Simulation summary

Cr2F3Cl3, sheet, +0.8% uniaxial strain in its plane, at right angles to a shortest lattice vector / PBEsol (remark: doubtful) / electron affinity χ 4.8 eV
Mo$_2$SeS$_3$, two-dimensional crystal, uniaxially strained by +2.4% along a shortest lattice vector / HSE06@PBE (remark: doubtful) / electron affinity χ 3.5 eV
HfS$_2$, two-dimensional crystal, same cell size and shape as TiS$_2$ / r2SCAN / electron affinity χ 5.4 eV
BiInSe3, sheet, +1.5% biaxial strain in its plane / PBEsol+D3 (remark: doubtful) / electron affinity χ 4.8 eV